{"formula": "zinc-blende ZnS", "sg": "F-43m", "case": "H interstitial defect (H_i), charge -1, C2v symmetry, local vibrational mode: the 3rd highest of 3, a bend or wag of H across its bonds to Zn and Zn", "xc": "DFT-r2SCAN", "share of the mode's kinetic energy (on the defect's H)": 0.96, "angle of the motion from a ⟨110⟩ direction (for the defect's H) [degrees]": 0}
{"formula": "bixbyite yttria", "case": "N at the O position (NO), charge +2, C1 symmetry, local vibrational mode: the only one, mainly a stretch of O-N", "xc": "DFT-r2SCAN", "share of the mode's kinetic energy (on the defect's N)": 0.55, "share of the mode's kinetic energy (on an O 1.39 Å from the defect's N)": 0.45, "angle of the motion from a ⟨110⟩ direction (for the defect's N) [degrees]": 7}
{"formula": "Ge (germanium)", "case": "complex formed by a F interstitial defect and an O interstitial defect (F_i–O_i), at the measured lattice, charge -1, Cs symmetry, local vibrational mode: the 2nd highest of 2", "xc": "DFT-r2SCAN", "remark": "the cell may be too small", "share of the mode's kinetic energy (on the defect's O)": 0.69, "share of the mode's kinetic energy (on a Ge 1.78 Å from the defect's O, the higher in share of 2 such)": 0.15, "share of the mode's kinetic energy (on a Ge 1.78 Å from the defect's O, the lower in share of 2 such)": 0.14, "angle of the motion from a ⟨111⟩ direction (for the defect's O) [degrees]": 16}
{"formula": "wurtzite AlN", "sg": "P63mc", "case": "interstitial H next to interstitial N, charge +1, C1 symmetry, local vibrational mode: the 2nd highest of 4, a bend or wag of H across its bond to N", "xc": "DFT-r2SCAN", "share of the mode's kinetic energy (on the defect's H)": 0.88, "share of the mode's kinetic energy (on an N 1.35 Å from the defect's N)": 0.07, "share of the mode's kinetic energy (on the defect's N)": 0.04, "angle of the motion from the c axis (for the defect's H) [degrees]": 51}
{"formula": "GaN (gallium nitride)", "case": "complex formed by Si at the Ga position and Zn at the Ga position (SiGa–ZnGa), charge 0, C1 symmetry, local vibrational mode: the 2nd highest of 8, mainly a stretch of N-Si", "xc": "DFT-r2SCAN", "remark": "may lie within the host's longitudinal optical band", "share of the mode's kinetic energy (on an N 1.79 Å from the defect's Si)": 0.47, "share of the mode's kinetic energy (on the defect's Si)": 0.21, "share of the mode's kinetic energy (on an N 1.78 Å from the defect's Si)": 0.05, "angle of the motion from the c axis (for the defect's Si) [degrees]": 86}
{"formula": "MgO (magnesium oxide)", "case": "complex formed by Ga at the Mg position and a H interstitial defect (Ga_Mg–H_i), charge -2, C3v symmetry, local vibrational mode: the 2nd highest of 2, 2-fold degenerate", "xc": "DFT-r2SCAN", "share of the mode's kinetic energy (on the defect's H)": 0.97}
{"formula": "alpha-aluminum oxide", "case": "complex formed by N at the O position and a Cu interstitial defect (N_O–Cu_i), charge 0, C1 symmetry, local vibrational mode: the only one", "xc": "DFT-r2SCAN", "remark": "may lie within the host's longitudinal optical band", "share of the mode's kinetic energy (on the defect's N)": 0.62, "share of the mode's kinetic energy (on an Al 1.85 Å from the defect's N)": 0.05, "share of the mode's kinetic energy (on an Al 1.89 Å from the defect's N)": 0.04, "angle of the motion from the c axis (for the defect's N) [degrees]": 46}
{"formula": "zinc-blende SiGe", "case": "complex formed by B at the Ge position and a Si monovacancy (BGe–VSi), an ordered alloy, charge +1, C3v symmetry, local vibrational mode: the highest of 4, 2-fold degenerate", "xc": "DFT-r2SCAN", "share of the mode's kinetic energy (on the defect's B)": 0.79, "share of the mode's kinetic energy (on a Si 2.04 Å from the defect's B, the highest in share of 3 such)": 0.07, "share of the mode's kinetic energy (on a Si 2.04 Å from the defect's B, the 2nd highest in share of 3 such)": 0.07, "share of the mode's kinetic energy (on a Si 2.04 Å from the defect's B, the 3rd highest in share of 3 such)": 0.07}
{"formula": "ferroelectric orthorhombic hafnia", "case": "complex formed by C at the O position and F at the O position (CO–FO), charge +1, at a 3-fold site of O, C1 symmetry, local vibrational mode: the only one, an asymmetric Hf-C-Hf stretch", "xc": "DFT-r2SCAN", "remark": "the structure may be metastable in r2SCAN; may lie within the host's longitudinal optical band", "share of the mode's kinetic energy (on the defect's C)": 0.78, "share of the mode's kinetic energy (on an O 1.63 Å from the defect's C)": 0.04}
{"formula": "4H-silicon carbide", "sg": "P6_3mc", "case": "complex formed by Mg at the Si position and a F interstitial defect (Mg_Si–F_i), 4H polytype, charge +1, C1 but nearly Cs symmetry, local vibrational mode: the highest of 5, mostly of atoms other than the defect's F and Mg, in a phonon gap", "xc": "DFT-r2SCAN", "remark": "the ground state's spin is unsure", "share of the mode's kinetic energy (on a C 2.23 Å from the defect's Mg)": 0.70, "share of the mode's kinetic energy (on a Si 2.58 Å from the defect's Mg)": 0.06, "share of the mode's kinetic energy (on a Si 2.57 Å from the defect's Mg)": 0.05}
{"formula": "HfZrO4 (HZO)", "sg": "Pc", "case": "complex formed by N at the O position and W at the Hf position (NO–WHf), polar orthorhombic phase, Hf and Zr in alternate (001) planes, charge 0, at a 3-fold site of O, C1 symmetry, local vibrational mode: the only one, mainly a stretch of W-N", "xc": "DFT-r2SCAN", "share of the mode's kinetic energy (on the defect's N)": 0.87, "share of the mode's kinetic energy (on a W 1.78 Å from the defect's N)": 0.04}
{"formula": "hexagonal La2O3", "sg": "P-3m1", "case": "C on La's site, charge +1, at a 4-fold site of O, 4-fold site of O and a 4-fold site of O, C1 symmetry, local vibrational mode: the 3rd highest of 6, mostly of atoms other than the defect's C", "xc": "DFT-r2SCAN", "remark": "the structure may be metastable in r2SCAN", "share of the mode's kinetic energy (on an O 1.31 Å from the defect's C)": 0.34, "share of the mode's kinetic energy (on an O 1.30 Å from the defect's C, the higher in share of 2 such)": 0.33, "share of the mode's kinetic energy (on an O 1.30 Å from the defect's C, the lower in share of 2 such)": 0.33}
{"formula": "zircon-type hafnium silicate", "case": "complex formed by B at the Si position and antisite Si on the Hf sublattice (BSi–SiHf), charge -2, Cs symmetry, local vibrational mode: the 3rd highest of 3, in a phonon gap", "xc": "DFT-r2SCAN", "share of the mode's kinetic energy (on the defect's B)": 0.44, "share of the mode's kinetic energy (on an O 1.55 Å from the defect's B, the higher in share of 2 such)": 0.13, "share of the mode's kinetic energy (on an O 1.55 Å from the defect's B, the lower in share of 2 such)": 0.13, "share of the mode's kinetic energy (on a nearby Si)": 0.08, "share of the mode's kinetic energy (on an O 1.46 Å from the defect's B, the higher in share of 2 such)": 0.03, "share of the mode's kinetic energy (on an O 1.46 Å from the defect's B, the lower in share of 2 such)": 0.03}
{"formula": "zinc-blende InP", "sg": "F-43m", "case": "B on In's site next to interstitial H, charge -1, C3v symmetry, local vibrational mode: the 5th highest of 7 found about its light atoms, mostly of atoms other than the defect's H and B, degenerate, in a phonon gap", "xc": "DFT-r2SCAN", "remark": "the defect has a further local mode, which wasn't calculated", "share of the mode's kinetic energy (on a P 2.07 Å from the defect's B, the highest in share of 3 such)": 0.18, "share of the mode's kinetic energy (on a nearby P, the highest in share of 3 such)": 0.13, "share of the mode's kinetic energy (on a nearby P, the 2nd highest in share of 3 such)": 0.11, "share of the mode's kinetic energy (on a P 2.07 Å from the defect's B, the 2nd highest in share of 3 such)": 0.10, "share of the mode's kinetic energy (on a nearby P, the 3rd highest in share of 3 such)": 0.07, "share of the mode's kinetic energy (on a P 2.07 Å from the defect's B, the 3rd highest in share of 3 such)": 0.06}
{"formula": "Cu2O", "sg": "Pn-3m", "case": "N on O's site next to Zn on Cu's site, charge 0, C3v symmetry, local vibrational mode: the highest of 2, mainly a stretch of Zn-N", "xc": "DFT-r2SCAN", "share of the mode's kinetic energy (on the defect's N)": 0.67, "share of the mode's kinetic energy (on a Zn 1.83 Å from the defect's N)": 0.18, "share of the mode's kinetic energy (on a nearby O)": 0.10, "angle of the motion from a ⟨111⟩ direction (for the defect's N) [degrees]": 7}
{"formula": "2H-molybdenum disulphide", "sg": "P6_3/mmc", "case": "complex formed by Ta at the Mo position and a H interstitial defect (Ta_Mo–H_i), 2H polytype, at the measured lattice, charge 0, C2v symmetry, local vibrational mode: the 4th highest of 4, mostly of atoms other than the defect's H, in a phonon gap", "xc": "DFT-r2SCAN", "share of the mode's kinetic energy (on a Mo 1.83 Å from the defect's H, the higher in share of 2 such)": 0.20, "share of the mode's kinetic energy (on a Mo 1.83 Å from the defect's H, the lower in share of 2 such)": 0.20, "share of the mode's kinetic energy (on a Ta 1.92 Å from the defect's H)": 0.07}